DFT results

r2SCAN+rVV10 predicts that trisilylamine adsorbed on bare C54-TiSi2(001) (coverage 0.64 per nm², intact) (remark: not checked against measurements; the thin slab distorts; the surface is metastable, as it has a lower form; at best metastable, as a reacted form is lower in r2SCAN+rVV10; a bond of the surface opens) has an electronic adsorption energy ΔE_ads, exothermic negative of -1.73 eV.
HISS predicts that a Si dangling bond (backed by two Si and one O) with P in place of the Si near the interface of HfO2/SiO2 on Si(001) (0.6 Å into the Si from interface 1, the upper (001) face of Si against SiO2) (remark: one site in one model; one charge is only metastable; the same calculation in HSE06 missed its lab check) has a +1/0 CTL with respect to the VBM of Si of -0.24 eV.
DD-RSH-CAM predicts that a S-on-O substitution (S_O) in monoclinic hafnium(IV) oxide (P21/c) (on the 4e site with 3 Hf + 1 O neighbours at a mean 2.19 Å) has a distance between S and its nearest neighbor O in the +6 charge state of 1.49 Å, a S displacement from the ideal lattice site, charge state +6 of 1.34 Å, a distance between S and its nearest neighbor O in the +4 charge state of 1.60 Å, a S displacement from the ideal lattice site, charge state +4 of 1.93 Å, a distance between S and its nearest neighbor O in the +2 charge state of 1.68 Å and a S displacement from the ideal lattice site, charge state +2 of 1.38 Å.
PBE0-D3(BJ)/SMD//B3LYP-D4 with 12 explicit outer waters gives the aqueous half-reaction [Fe(C2H5NO2)(OH)(H2O)4]²⁺ + e⁻ ⇌ [Fe(C2H4NO2)(H2O)4]⁺ + H2O (ligand, in any protonation state: glycinate) (remark: the method's mean absolute error on like measurements is 0.19 V) a standard reduction potential vs. SHE of 0.66 V.
ωB97M-V/C-PCM//B3LYP-D4 predicts that Si–N bond scission by aqueous HF/CH3COOH in the SiN_x model cluster Si(NH2)3-NH2 (3 further explicit waters, etchant at 1 mol/L, its parts already together, associative path) (remark: this method missed its lab check) has a TS5 Gibbs free energy w.r.t. reactants at infinite separation (H transfer, 25 °C) of -36.8 kJ mol⁻¹, a ΔG(INT5, adduct) at 25 °C relative to separated reactants of -88.1 kJ mol⁻¹, a G_rel of the 6th TS (Si–N bond scission, T = 25 °C, zero at separated reactants) of -62.9 kJ mol⁻¹ and a product-complex free energy at 25 °C, referenced to the free reactants of -109.7 kJ mol⁻¹.
RPBE//rev-vdW-DF2 gives aluminum adatom on the (0001) surface of ruthenium (remark: the same calculation in rev-vdW-DF2 missed its lab check) a formation energy relative to Al(s) of -0.51 eV.
r2SCAN+rVV10 predicts that the reaction Si-N + NH3 → Si-NH2 + H-N of one molecule with one Si-N bond in vitreous Si2N2O (at one 1.76 Å bond picked for a low transition state, with the attacked Si bonded to 2 O and 2 N, and the leaving N to 3 Si at angles of 116° and 130° to the bond) (remark: a learned potential made the glass; rough, as the saddle's unstable mode wasn't resolved) has a ZPE(TS) − ZPE(free gas) − ZPE(empty glass) of 0.13 eV.
r2SCAN + T-matrix and Boltzmann transport predicts that interstitial H in MgO (Fm-3m) (charge +1, no free-carrier scattering, 1e20 defects/cm³) (remark: this method missed its lab check on dopants that give free carriers; the defect's scattering is probably a little low) has a mode-averaged phonon-defect scattering rate at 2 THz with only the interatomic force constants (IFCs) perturbed of 1.4 ns⁻¹, a mode-averaged phonon-defect scattering rate at 3 THz with only the interatomic force constants (IFCs) perturbed of 8.4 ns⁻¹, a mode-averaged phonon-defect scattering rate at 4 THz with only the interatomic force constants (IFCs) perturbed of 32 ns⁻¹, a mode-averaged phonon-defect scattering rate at 6 THz with only the interatomic force constants (IFCs) perturbed of 120 ns⁻¹, a mode-averaged phonon-defect scattering rate at 8 THz with only the interatomic force constants (IFCs) perturbed of 89 ns⁻¹ and a mode-averaged phonon-defect scattering rate at 12 THz with only the interatomic force constants (IFCs) perturbed of 120 ns⁻¹.
ωB97M-V//ωB97X-D3(BJ) gives gaseous Hf(NHMe)(OMe)3 (name: trimethoxo(methylamido)hafnium) an energy change on structural relaxation of the cation after vertical ionization of -0.61 eV.
optB88-vdW//rev-vdW-DF2 gives an adlayer of NH2 on Si-terminated Mo3Si(110) (1.35 nm² cell) (remark: not checked against measurements; the surface itself rearranges) a ΔEf per adsorbate at 11.8 nm^-2 vs. NH3(g) and H2(g), mean of -0.41 eV and a ΔEf per adsorbate at 14.8 nm^-2 vs. NH3(g) and H2(g), mean of -0.17 eV.
r2SCAN + Boltzmann transport with a constant mean free path predicts that hafnium tin carbide MAX phase (r2SCAN structure) (remark: not checked against measurements) has a relative resistivity change in a transverse magnetic field (orbital effect, averaged over three axes, B times mean free path of 100 T nm) of 0.73 %, a relative resistivity change in a transverse magnetic field (orbital effect, averaged over three axes, B times mean free path of 1000 T nm) of 24 %, a three-axis-averaged longitudinal orbital magnetoresistance at Bλ = 100 T·nm of 0.28 % and a three-axis-averaged longitudinal orbital magnetoresistance at Bλ = 1000 T·nm of 6.7 %.
DFT (r2SCAN) predicts that a Zr self-interstitial (Zr_i) in baddeleyite (zirconium(IV) oxide) (charge +2, atom: Zr with 7 O at 2.12 to 2.48 Å and 2 Zr at 2.56 to 2.82 Å, part of the defect) has a net Bader charge on Zr in the ground state of 1.97 e and a Δq_Bader(Zr) relative to the pristine bulk of -0.69 e.
r2SCAN on HSE06 geometries gives a F-on-O substitution adjacent to a Ge-on-Si substitution (F_O–Ge_Si) in α-quartz silicon(IV) oxide (charge 0, spin 1/2, about C1 symmetry, nucleus: Ge with 3 O at 1.75 to 1.77 Å, part of the defect and with the most spin) a ⁷³Ge quadrupolar coupling constant of -8.77 MHz and a ∫(ρ↑ − ρ↓) dV over the atom's Voronoi cell of 0.529 electrons.
DFT (r2SCAN) predicts that an O atom (bonded to 2 In and 1 Ga; 2.89 Å from the defect) at interstitial H (charge +1; as a hydroxyl; nearest metals In at 2.5 Å, Ga at 2.5 Å, In at 2.6 Å, Ga at 3.0 Å and Ga at 3.0 Å) in amorphous oxide with a metal composition of In:Ga:Zn = 1:2:1 (remark: not checked against measurements; a learned potential made the glass; includes a lasting rearrangement of the glass; without the cell's charged background, about 0.2 eV higher per unit of positive charge; with the core hole its sign may differ) has an initial-state O 1s core-level binding energy shift relative to the O average in the defect-free film of -0.17 eV and a ΔEB(O 1s, initial state) with respect to the same site in the defect-free cell of -0.05 eV.
scalar-relativistic r2SCAN gives an isolated neutral Cl–Sn atom pair (lowest electronic state found, relative to the separate atoms) (remark: not checked against measurements) a potential energy of interaction with the atoms 2 Å apart of -2.577 eV and a potential energy of interaction with the atoms 2.2 Å apart of -3.809 eV.
DFT (r2SCAN) gives Si substituting for Cu at the (211) twin boundary in θ-CuAl2 (1.36 solute atoms per nm²) (remark: may include another fault beside the boundary) a smallest distance between an silicon atom and any copper atom of 2.33 Å, a smallest distance between an silicon atom and any aluminum atom of 2.61 Å, a silicon solute charge by Bader partitioning of -1.49 e and an increase in normal expansion over the pure, solute-free grain boundary of 0.00 Å.